r²SCAN run on Sr3La4O9 (R3, No. 146) finished: calculated band gap of the nonpolar reference structure = 3.53 eV